| crystal | case | method | avg. d(Au–O_ligand) [Å] | no. of H-bonds donated to outer H₂O | number of solute–outer water hydrogen bonds with the solute as acceptor |
|---|---|---|---|---|---|
| [Au(NO₃)₂]- in aqueous media | linear, singlet, ligand bound by 2 O; ligand, in any protonation state: nitrate | B3LYP-D4/C-PCM with 12 explicit outer waters | 2.054 | 0.00 | 5 |